Calculated properties

Calculations on hexagonal AmCl6La (space group P-6) with r2SCAN+rVV10 yield a c-axis electron effective mass of 32 m₀.
Calculations on tetragonal Ga3InMg12 (space group P4/mmm) with r²SCAN yield a mean Mg Bader volume of 10.2 Å^3, a mean In Bader volume of 53.1 Å^3 and a mean Ga Bader volume of 51.4 Å^3.
With r²SCAN, we obtain for AgAuZn6 (space group R-3) an intraband plasma frequency of 7.09 eV, a square root of the mean-square Fermi velocity of 11.4 ×10⁵ m/s, a figure of merit ρ_0λ of 11.8 ×10⁻¹⁶ Ω m², a lowest plasma frequency ω_p of 7.04 eV, a largest principal value of ω_p of 7.19 eV and a resistivity scaling figure of merit ρλ for the best axis of 11.7 ×10⁻¹⁶ Ω m².
Calculations on orthorhombic MoW (space group Imma) with r²SCAN yield an interband ε_2 at 3 eV of 24 and an interband ε_2 at 5 eV of 27.